When an O atom (bonded to 2 In, 1 Ga and 1 Zn; 3.48 Å from the defect) at an O vacancy (charge +2; the missing O was bonded to 1 In, 1 Ga and 2 Zn; nearest metals Zn at 1.9 Å, Ga at 2.0 Å, In at 2.0 Å, Zn at 2.7 Å and Zn at 3.7 Å) in amorphous In-Ga-Zn oxide (In:Ga:Zn = 2:1:1) is calculated with LAK on r2SCAN geometries (remark: such values missed their lab check; a learned potential made the glass; includes a lasting rearrangement of the glass), the ¹⁷O C_Q is -2.08 MHz.

When an O atom (bonded to 3 Ga; to 4 Ga without the defect; 3.61 Å from the defect) at interstitial H (charge +1; as a hydroxyl; nearest metals Ga at 2.4 Å, Ga at 2.6 Å, Ga at 2.6 Å, Ga at 3.1 Å and Ga at 3.4 Å) in Ga2O3 in the amorphous state is calculated with LAK on r2SCAN geometries (remark: such values missed their lab check; a learned potential made the glass; includes a lasting rearrangement of the glass), the ¹⁷O C_Q is 5.28 MHz.

We ran HSE06 on r2SCAN geometries on an O atom (bonded to 2 In and 1 Ga at 1.84 to 2.19 Å) in amorphous In-Ga oxide (In:Ga = 2:1) (defect-free, quenched sample 1) (remark: such values missed their lab check; a learned potential made the glass) and found that its ¹⁷O C_Q is 5.55 MHz.

We ran HSE06 on r2SCAN geometries on an O atom (bonded to 2 In and 1 Ga; 2.95 Å from the defect) at an O vacancy (charge 0; the missing O was bonded to 3 In and 1 Ga; nearest metals In at 2.1 Å, In at 2.1 Å, Ga at 2.2 Å, In at 2.4 Å and In at 2.6 Å) in In-Ga-Zn oxide (amorphous, 3:1:1 metal atomic ratio) (remark: such values missed their lab check; a learned potential made the glass; it may ionize in a larger cell) and found that its ¹⁷O C_Q is 4.09 MHz.

We ran DFT (r2SCAN) on an O atom (bonded to 1 In and 3 Zn at 1.95 to 2.14 Å) in a-In-Zn-O (cation ratio In:Zn = 1:1) (sample 2, generated by quenching, no defect introduced) (remark: such values missed their lab check; a learned potential made the glass) and found that its ¹⁷O C_Q is -1.75 MHz and its asymmetry parameter η of the electric field gradient tensor is 0.19.

We ran DFT (r2SCAN) on an O atom (bonded to 1 In and 2 Ga; 3.04 Å from the defect) at interstitial H (charge -1; as a hydroxyl; nearest metals Ga at 2.4 Å, Ga at 2.6 Å, Zn at 2.9 Å, In at 2.9 Å and Zn at 3.0 Å) in InGaZnO4 in the amorphous state (remark: such values missed their lab check; a learned potential made the glass; it may ionize in a larger cell; metals trap two of the electrons, and in HSE06 such forms are almost never as stable as charge +1; includes a lasting rearrangement of the glass) and found that its ¹⁷O C_Q is 5.06 MHz and its asymmetry parameter η of the electric field gradient tensor is 0.15.

We ran DFT (r2SCAN) on an O atom (bonded to 1 In, 1 Ga and 1 Zn; 2.74 Å from the defect) at an O vacancy (charge 0; the missing O was bonded to 2 In and 1 Zn; nearest metals In at 1.6 Å, In at 2.3 Å, Ga at 2.8 Å, Zn at 2.9 Å and Ga at 3.4 Å) in In-Ga-Zn oxide (amorphous, 3:2:1 metal atomic ratio) (remark: such values missed their lab check; a learned potential made the glass) and found that its ¹⁷O C_Q is 4.24 MHz and its asymmetry parameter η of the electric field gradient tensor is 0.46.

We ran HSE06 on r2SCAN geometries on an O atom (bonded to 4 In at 2.09 to 2.16 Å) in amorphous In2O3 (defect-free, quenched sample 4) (remark: such values missed their lab check; a learned potential made the glass) and found that its ¹⁷O C_Q is 1.63 MHz.

We ran DFT (r2SCAN) on an O atom (bonded to 3 Ga and 1 Zn at 1.96 to 2.15 Å) in a-Ga-Zn-O (cation ratio Ga:Zn = 5:1) (sample 1, generated by quenching, no defect introduced) (remark: such values missed their lab check; a learned potential made the glass) and found that its ¹⁷O C_Q is 2.40 MHz and its asymmetry parameter η of the electric field gradient tensor is 0.72.

We ran LAK on r2SCAN geometries on an O atom (bonded to 2 In, 1 Ga and 1 Zn; to 1 In, 1 Ga and 1 Zn without the defect; 3.44 Å from the defect) at an O vacancy holding one H (charge -1; as H on metal; the missing O was bonded to 2 In, 1 Ga and 1 Zn; nearest metals Ga at 1.8 Å, In at 1.9 Å, Zn at 2.6 Å, In at 3.0 Å and Ga at 3.6 Å) in In-Ga-Zn oxide (amorphous, 1:3:2 metal atomic ratio) (remark: such values missed their lab check; a learned potential made the glass; it may ionize in a larger cell; metals trap two of the electrons, and in HSE06 such forms are almost never as stable as charge +1) and found that its ¹⁷O C_Q is 2.87 MHz.

We ran DFT (r2SCAN) on an O atom (bonded to 1 In and 3 Zn; 4.00 Å from the defect) at an O vacancy (charge 0; the missing O was bonded to 1 In and 3 Zn; nearest metals Zn at 1.7 Å, Zn at 1.9 Å, In at 2.2 Å, Zn at 2.4 Å and Zn at 3.1 Å) in a-In-Zn-O (cation ratio In:Zn = 1:3) (remark: such values missed their lab check; a learned potential made the glass; it may ionize in a larger cell) and found that its ¹⁷O C_Q is 3.58 MHz and its asymmetry parameter η of the electric field gradient tensor is 0.28.

When an O atom (bonded to 3 In; 2.99 Å from the defect) at interstitial H (charge -1; as a hydroxyl; nearest metals In at 2.6 Å, In at 2.6 Å, In at 2.8 Å, In at 2.9 Å and In at 3.0 Å) in In-Ga-Zn oxide (amorphous, 10:1:1 metal atomic ratio) is calculated with LAK on r2SCAN geometries (remark: such values missed their lab check; a learned potential made the glass; it may ionize in a larger cell; metals trap two of the electrons, and in HSE06 such forms are almost never as stable as charge +1; includes a lasting rearrangement of the glass), the ¹⁷O C_Q is 3.82 MHz.

We ran HSE06 on r2SCAN geometries on an O atom (bonded to 1 In and 2 Ga; 3.90 Å from the defect) at an O vacancy (charge 0; the missing O was bonded to 4 In; nearest metals In at 1.9 Å, In at 2.1 Å, In at 2.2 Å, Ga at 3.3 Å and In at 3.6 Å) in amorphous In-Ga oxide (In:Ga = 1:2) (remark: such values missed their lab check; a learned potential made the glass) and found that its ¹⁷O C_Q is 6.36 MHz.

When an O atom (bonded to 3 In and 1 Ga; 3.72 Å from the defect) at interstitial H (charge -1; as a hydroxyl; nearest metals In at 2.5 Å, In at 2.7 Å, In at 2.7 Å, In at 2.7 Å and In at 2.8 Å) in a-In-Ga-O (cation ratio In:Ga = 3:1) is calculated with LAK on r2SCAN geometries (remark: such values missed their lab check; a learned potential made the glass; it may ionize in a larger cell; metals trap two of the electrons, and in HSE06 such forms are almost never as stable as charge +1), the ¹⁷O C_Q is 2.36 MHz.

We ran LAK on r2SCAN geometries on an O atom (bonded to 3 In and 1 Zn; 3.85 Å from the defect) at interstitial H (charge +1; as a hydroxyl; nearest metals In at 2.4 Å, In at 2.5 Å, In at 2.6 Å, In at 2.8 Å and In at 3.3 Å) in a-In-Zn-O (cation ratio In:Zn = 5:1) (remark: such values missed their lab check; a learned potential made the glass) and found that its ¹⁷O C_Q is 2.30 MHz.

When an O atom (bonded to 2 In, 1 Ga and 1 Zn; to 1 In, 1 Ga and 1 Zn without the defect; 3.16 Å from the defect) at interstitial H (charge -1; as a hydroxyl; nearest metals Zn at 2.5 Å, In at 2.7 Å, Ga at 2.7 Å, Ga at 2.9 Å and Ga at 3.0 Å) in In-Ga-Zn oxide (amorphous, 2:1:2 metal atomic ratio) is calculated with LAK on r2SCAN geometries (remark: such values missed their lab check; a learned potential made the glass; it may ionize in a larger cell; metals trap two of the electrons, and in HSE06 such forms are almost never as stable as charge +1; includes a lasting rearrangement of the glass), the ¹⁷O C_Q is -2.72 MHz.